DFT results

- Cl adatom on clean β-Mo2N(001), 0.69 adsorbates per nm²: RPBE (remark: the same calculation in r2SCAN+rVV10 missed its lab check; the surface is metastable, as it has a lower form; a bond of the surface opens) E_ads (negative for stable adsorption) -3.76 eV, adsorption energy per half Cl2 molecule consumed, free Cl2 as reference -2.46 eV
- H2S on the fluorinated α-Al2O3 (0001) face with 5.1 on-top F and 5.1 bridging F per square nanometre, coverage 0.73 × 10¹⁴ cm⁻², molecular state: ωB97M-V//r2SCAN+rVV10 (remark: not checked against measurements) E_ads (negative for stable adsorption) -0.64 eV